| formula | space group | theory | m$_{e}$* [mₑ] |
|---|---|---|---|
| Si3GeN4 | Pm | PBEsol | 0.42 |
| KRbNaInF$_{6}$ | F-43m | PBEsol+D3 | 0.57 |
| Li$_{2}$PdH$_{4}$ | I4/mmm | r2SCAN | 0.35 |
| AgScSiSe$_{4}$ | I-4 | HSE06 | 0.72 |